Simulation summary

tantalum borate [I4₁/a] by r²SCAN => density 8.71 g/cm3, formation energy with respect to competing phases 208 meV/atom, E_coh 6.93 eV/atom; vs experiment: TaBO4 (behierite, I41/amd): density 7.86 g/cm³
beta-tin selenide by r2SCAN+rVV10 => density 6.18 g/cm3, formation energy with respect to competing phases 19 meV/atom, E_coh 3.52 eV/atom; vs experiment: SnSe (Pnma): density 6.179 g/cm³, cohesive energy 619 kJ/mol, or 3.21 eV per atom (heats of formation)
Ni2InRuO6 [R3] by r²SCAN => density 6.74 g/cm3, E_coh 4.80 eV/atom
RbReF6 [R-3] by r²SCAN => density 5.01 g/cm3, formation energy with respect to competing phases -52 meV/atom, E_coh 4.34 eV/atom
AgBa₂O₅P [Pbcm] by r²SCAN => density 5.28 g/cm3, formation energy with respect to competing phases 56 meV/atom, E_coh 5.31 eV/atom
Bi₃LaO₄S₂ [Pm] by r²SCAN => density 7.99 g/cm3, formation energy with respect to competing phases 30 meV/atom, E_coh 4.42 eV/atom
Lu₂NNb₃ [P4/nmm] by r²SCAN => density 9.84 g/cm3, formation energy with respect to competing phases 37 meV/atom, E_coh 6.11 eV/atom, DOS at the Fermi level 0.96 per eV per atom
V3Re4N5 [P-6m2] by r²SCAN => density 13.42 g/cm3, formation energy with respect to competing phases 26 meV/atom, E_coh 6.39 eV/atom, DOS at the Fermi level 0.26 per eV per atom
AsSb₃Te₂ [P3m1] by r2SCAN+D4 => density 6.35 g/cm3, formation energy with respect to competing phases 18 meV/atom, DOS at the Fermi level 0.07 per eV per atom
Heusler Fe₂SiV by r²SCAN => density 7.10 g/cm3, formation energy with respect to competing phases -20 meV/atom, E_coh 5.03 eV/atom, DOS at the Fermi level 0.36 per eV per atom
tungsten(III) oxide [R3̄c] by r2SCAN+U => density 11.84 g/cm3
NiPt₃W₂ [Pmmn] by r²SCAN => density 19.31 g/cm3, formation energy with respect to competing phases 33 meV/atom, E_coh 6.52 eV/atom, DOS at the Fermi level 0.54 per eV per atom